{"compound": "Li6 O1 Te2", "space_group": "No. 164", "method": "r²SCAN", "electron effective mass [electron masses]": 0.61}
{"compound": "Cs2PtF4Cl2", "space_group": "I4/mmm", "method": "GGA-PBEsol", "electron effective mass [electron masses]": 0.98}
{"compound": "S1 Sn4 Sr2 Te5", "space_group": "No. 12", "method": "GGA-PBEsol", "electron effective mass [electron masses]": 0.14}
{"compound": "Al4 Ga1 N5", "space_group": "No. 160", "method": "r²SCAN", "electron effective mass [electron masses]": 0.38}
{"compound": "In3GaAlSb5", "space_group": "R3m", "method": "HSE", "electron effective mass [electron masses]": 0.03}
{"compound": "I1 Lu1 Mo1 O4", "space_group": "No. 12", "method": "BEEF-vdW", "electron effective mass [electron masses]": 1.40}
{"compound": "Al3 As2 Ga2 P3", "space_group": "No. 160", "method": "r²SCAN", "electron effective mass [electron masses]": 0.35}
{"compound": "B1 In3 P4", "space_group": "No. 38", "method": "r²SCAN", "electron effective mass [electron masses]": 0.11}
{"compound": "Be1 Hg1 Se3 Zn1", "space_group": "No. 44", "method": "DFT-LDA", "electron effective mass [electron masses]": 0.08}
{"compound": "As1 K1 Li1 Na1 S4", "space_group": "No. 82", "method": "DFT-LDA", "electron effective mass [electron masses]": 0.78}
{"compound": "Al1 Ca1 In1 Se4", "space_group": "No. 82", "method": "GGA-PBEsol", "electron effective mass [electron masses]": 0.25}
{"compound": "Ac1 B1 Li2 S3 Se1", "space_group": "No. 8", "method": "r²SCAN", "electron effective mass [electron masses]": 0.44}
{"compound": "BaSrCa2O2Se2", "space_group": "P3m1", "method": "r2SCAN+D3(BJ)", "electron effective mass [electron masses]": 0.36}
{"compound": "Hf1 Pt1 Se6 Ti1", "space_group": "No. 149", "method": "vdW-DF2", "electron effective mass [electron masses]": 1.37}
{"compound": "NaLiCu2S2", "space_group": "Imm2", "method": "r2SCAN+D3(BJ)", "electron effective mass [electron masses]": 0.20}
{"compound": "Ga1 In1 Se2 Te2 Zn1", "space_group": "No. 5", "method": "r²SCAN", "remark": "doubtful", "electron effective mass [electron masses]": 0.15}
{"compound": "As2 Se5 Sn1", "space_group": "No. 1", "method": "rVV10", "electron effective mass [electron masses]": 0.51}
{"compound": "Hg1 S1 Se4 Zn4", "space_group": "No. 119", "method": "DFT-LDA", "electron effective mass [electron masses]": 0.05}
{"compound": "SrCaNBr", "space_group": "R-3m", "method": "r²SCAN", "electron effective mass [electron masses]": 0.56}
{"compound": "B3 Ga2 P5", "space_group": "No. 44", "method": "HSE", "electron effective mass [electron masses]": 0.31}
{"compound": "Bi1 La1 O2 Te1", "space_group": "No. 107", "method": "SCAN+rVV10", "electron effective mass [electron masses]": 0.18}
{"compound": "In2 Na2 S3 Se1", "space_group": "No. 5", "method": "MS0", "electron effective mass [electron masses]": 0.30}
{"compound": "Bi1 Cs1 F6 Rb2", "space_group": "No. 146", "method": "HSEsol", "electron effective mass [electron masses]": 1.30}
{"compound": "Cu2 Lu1 O2 S2 Sc1", "space_group": "No. 99", "method": "PBEsol+U+D3(BJ)-ATM", "electron effective mass [electron masses]": 0.34}